Calculated properties

* reaction Ru(acac)2(CO)2* → Ru(CH3C(O)CC(CH3)O)(acac)(CO)2* + H* on Al-terminated RuAl(100) precovered with 14.9 Al per nm², 1.61 nm² cell, acac: acetylacetonate: optB88-vdW//rev-vdW-DF2 (remark: the same calculation in rev-vdW-DF2 missed its lab check on clean surfaces' barriers; the program warned about an electronic state; an adsorbed state may be short-lived; the layer is metastable) activation energy from the adsorbed reactant 1.67 eV
* the reaction Ru(C2H5)Cp(CO)2* → Ru(cyclo[CCHCHCHCH])(C2H5)(CO)2* + H* on Ru(10-15) precovered with 4.1 C2H5 per nm², 1.69 nm² cell: optB88-vdW//rev-vdW-DF2 (remark: the same calculation in rev-vdW-DF2 missed its lab check on clean surfaces' barriers; the barrier may be far too high, as the path may not begin at the reactant's lowest pose) activation energy from the adsorbed reactant 0.74 eV
* reaction Mo((CH3)3CN)2(N(CH3)2)2* → Mo(CH3C(CH2)(CH3)N)((CH3)3CN)(N(CH3)2)2* + H* on Si-terminated Mo5Si3(110): optB88-vdW//rev-vdW-DF2 (remark: the same calculation in rev-vdW-DF2 missed its lab check; the barrier may be too low, as DFT didn't follow the whole path) activation energy from the adsorbed reactant 1.17 eV, saddle-point energy with respect to the gaseous reactant -1.27 eV
* splitting of chemisorbed AlHF into adsorbed AlF and a hydrogen adatom on Al-terminated Ni2Al3(10-11): rev-vdW-DF2 (remark: this method missed its lab check) activation energy from the adsorbed reactant 0.40 eV
* reaction HBr* → Br* + H* on Al-terminated Al3Ta(110) precovered with 7.2 Br per nm², slab cell with a surface area of 1.4 nm²: rev-vdW-DF2 (remark: this method missed its lab check on clean surfaces' barriers; the surface itself rearranges; the layer has a lower arrangement that the search missed; may include a further rebuilding of the surface; the saddle is mainly another motion than the bond's breaking) activation energy from the adsorbed reactant 0.30 eV
* PH* → H* + P* on Co/Si-terminated CoSi2(110): optB88-vdW//rev-vdW-DF2 (remark: the same calculation in rev-vdW-DF2 missed its lab check) activation energy from the adsorbed reactant 0.25 eV
* the reaction HI* → H* + I* on Mo(110) precovered with 1.8 CH2CHCHCH2 per nm², 1.12 nm² cell: RPBE//rev-vdW-DF2 (remark: the layer has a lower arrangement that the search missed; the saddle is mainly another motion than the bond's breaking) activation energy from the adsorbed reactant 0.09 eV, reverse reaction barrier with respect to separately adsorbed products 2.61 eV
* decomposition of Ni(CO)4* to Ni(CO)3* + CO* on N(CH3)2-covered Ni/Si-terminated NiSi(111) at 2.6 N(CH3)2/nm², slab cell with a surface area of 1.16 nm²: RPBE//rev-vdW-DF2 (remark: the layer rearranges into a higher form than its reference, and a lower one may exist; the reactant is unbound in this method, so this means little) activation energy from the adsorbed reactant 1.88 eV